compound, space group, method, volume per atom [Å³/atom]
tetragonal AuNiTa2, "P4mm, tetragonal", r²SCAN, 16
monoclinic Zn2Sr3Sb4, "C2/m, monoclinic", r2SCAN+rVV10, 30
orthorhombic VMg2BiO6, "Pnma, orthorhombic", r²SCAN, 13
triclinic ScPSe2S2, "P-1, triclinic", r2SCAN+rVV10, 24
NaLiPaS3, P21/m, r²SCAN, 23
tetragonal FeMnBaAs2, "I-4m2, tetragonal", r²SCAN, 22
hexagonal Hf2CSb, "P6_3/mmc, hexagonal", r²SCAN, 17
orthorhombic Sc3RbO5, "Pnma, orthorhombic", r²SCAN, 14
IrPdP, P4/nmm, r²SCAN, 15
cubic Rb3TeF, "Pm-3m, cubic", r2SCAN+rVV10, 33
tetragonal Pd3BaP, "P4/nmm, tetragonal", r²SCAN, 20
orthorhombic In4Rh4Y3, "Immm, orthorhombic", r²SCAN, 21